Calculated properties

DFT (r2SCAN) predicts that Cd4Se3Te (P3m1) (-3% uniaxial strain along [0001]) has an average transverse strain of 0.968 %.